First-principles data

At the GLLB-SC level, K2PbCl4 (C2/m) shows a theoretical band gap of 5.83 eV.
At the r²SCAN level, Ga3Se2 (R-3m) shows a density of states within about 0.2 eV of the Fermi level of 0.256 states/eV per atom.